First-principles data

According to DFT-LDA, PtTl$_4$ [Im-3m, #229] (under an applied pressure of 2 GPa) has a density of states within about 0.2 eV of the Fermi energy of 0.524 states/eV per atom.
According to GGA-PBEsol, EuPd$_2$Sn$_2$ [P4/nmm, #129] (remark: doubtful) has a density of states within about 0.2 eV of the Fermi energy of 1.024 states/eV per atom and a spin polarization around the Fermi energy of 55.57 %.
At the DFT-LDA level, fcc Ir shows a density of states within about 0.2 eV of the Fermi energy of 0.945 states/eV per atom and a Fermi-surface average of v$_F$ of 7.738 10⁵ m/s.
According to GGA-PBEsol, Hf$_2$TaNbN$_4$ [P-6m2, #187] has a density of states within about 0.2 eV of the Fermi energy of 0.341 states/eV per atom.
According to GGA-PBE, Fe2P-type Pd$_2$Ge (under biaxial strain of +1.5% in the (0001) plane) has a density of states within about 0.2 eV of the Fermi energy of 0.236 states/eV per atom, an energy relative to the unstrained structure of 1.452 meV per atom and an avg. in-plane stress (+ = tension) of 0.828 GPa.
According to DFT-LDA, SbNbP2Cl2 [P-6m2] has a density of states within about 0.2 eV of the Fermi energy of 0.519 states/eV per atom.
According to r2SCAN meta-GGA, γ-TiCu [P4/nmm, #129] has a density of states within about 0.2 eV of the Fermi energy of 0.588 states/eV per atom and a Fermi-surface average of v$_F$ of 3.850 10⁵ m/s.
At the GGA-PBEsol level, BaEuSn2O6 [P4/mmm] (remark: doubtful) shows a density of states within about 0.2 eV of the Fermi energy of 0.407 states/eV per atom and a spin polarization around the Fermi energy of 92.83 %.